We ran DFT (r2SCAN) on MgZn2HgSe4 [Aem2] and found that its formation enthalpy is -0.84 eV atom⁻¹. When Cu2ZnGeSTe3 [Cm, No. 8] is calculated with hybrid DFT (HSE06) (remark: doubtful: it includes the strain energy of another functional's geometry), the formation enthalpy is -0.34 eV atom⁻¹. We ran DFT (PBEsol) on MnAl2TiO6 [R3, No. 146] (remark: not the ground state) and found that its formation enthalpy is -2.71 eV atom⁻¹. When UPdCu4 [F-43m, No. 216] is calculated with SevenNet-l3i5 (machine-learned potential), the formation enthalpy is -0.09 eV atom⁻¹. When K2TaNbO6 [R3m, No. 160] is calculated with DFT (r2SCAN), the formation enthalpy is -2.85 eV atom⁻¹. When TbPd4Au [F-43m, No. 216] is calculated with DFT (PBEsol), the formation enthalpy is -0.56 eV atom⁻¹. We ran BEEF-vdW on Sr3Rh7Cu2 [R-3m, No. 166] (remark: doubtful: it includes the strain energy of another functional's geometry) and found that its formation enthalpy is -0.20 eV atom⁻¹. We ran DFT (r2SCAN) on Sr2ZnAsSb [Cmc21, No. 36] and found that its formation enthalpy is -1.09 eV atom⁻¹.